Computed values

[r2SCAN+rVV10] Mo/o-Hf0.5Zr0.5O2/Mo stack in short circuit ((001)-oriented Pca2_1 film, (110)-oriented metal), 8 cation planes thick, ordered alloy, bcc Mo strained to fit the film, abrupt single-domain model, polarization counted from cubic fluorite, polarized from bottom to top, with one added H atom in the top electrode, one per 79 Å², neutral cell (remark: not checked against measurements): post-relaxation distance from the extra H to its nearest Mo = 1.84 Å